Calculations on tetragonal W3Pd in P4/nmm with r²SCAN yield a bulk modulus of 291 GPa.

With r2SCAN+rVV10, we obtain for Cs2NaGdH6 in Fm-3m a bulk modulus of 19 GPa.

Calculations on rhombohedral CaZr12C8O8 in R-3m with r²SCAN yield a bulk modulus of 116 GPa.

Calculations on orthorhombic LiAsO3 in Pnna with r2SCAN+rVV10 yield a bulk modulus of 153 GPa.

Calculations on KHf2Ti3C4O2 in P-3m1 with r²SCAN yield a bulk modulus of 189 GPa.

Calculations on monoclinic NaYHf8C2N8 in P2/m with PBEsol yield a bulk modulus of 229 GPa.

With r²SCAN, we obtain for orthorhombic Ni3In2Sn in Pmma a bulk modulus of 121 GPa.

With r2SCAN+rVV10, we obtain for monoclinic Ta2VSe2S4 in Cm a bulk modulus of 46 GPa.

Calculations on cubic V2SiO4 in Fd-3m with r²SCAN yield a bulk modulus of 207 GPa.

With r²SCAN, we obtain for hexagonal Ta2CuAl3 in P63/mmc a bulk modulus of 175 GPa.

With PBEsol, we obtain for hexagonal V3Re4N5 in P-6m2 a bulk modulus of 396 GPa.

Calculations on monoclinic CoScAlO4 in P2/m with r2SCAN+U yield a bulk modulus of 188 GPa.